According to LDA, BaMgAu2Zn (I-4m2) (remark: doubtful: it includes the strain energy of another functional's geometry) has a formation energy of -0.52 eV per atom.

According to PBEsol, ScPd7As2 (I4/mmm) has a formation energy of -0.60 eV per atom.

At the rev-vdW-DF2 level, LaNiAu2 (Cmcm) (remark: doubtful: it includes the strain energy of another functional's geometry) shows a formation energy of -0.64 eV per atom.

According to HSE06, Fe2CoB2 (P4/mbm) (remark: doubtful: it includes the strain energy of another functional's geometry) has a formation energy of -0.16 eV per atom.

According to r2SCAN+D3(BJ)+SOC, Ti2TeSe6 (C2/m) (remark: doubtful: it includes the strain energy of another functional's geometry) has a formation energy of -0.83 eV per atom.

At the optB88-vdW level, Sn3Br2I4 (P-3m1) (remark: doubtful: it includes the strain energy of another functional's geometry) shows a formation energy of -0.94 eV per atom.

According to HSE06, CaTaNbRu3 (I4/mmm) has a formation energy of -0.40 eV per atom.

At the r2SCAN+rVV10 level, ordered PtSe1.5S0.5 (P-3m1) (remark: doubtful: it includes the strain energy of another functional's geometry) shows a formation energy of -0.46 eV per atom.

According to optPBE-vdW, Na10LiCuAs4 (P2/m) (remark: doubtful: it includes the strain energy of another functional's geometry) has a formation energy of -0.43 eV per atom.

In experiments on LaSi (Pnma), the formation enthalpy is -130 kJ/mol (298 K). At the HSE06 level, LaSi (Cmcm) shows a formation energy of -0.84 eV per atom.

According to MACE-MPA-0 (machine-learned potential), Y3Pd (Pnma) has a formation energy of -0.48 eV per atom.

According to HSE06, Ti2NbTaCo4Si4 (Pmm2) has a formation energy of -0.22 eV per atom.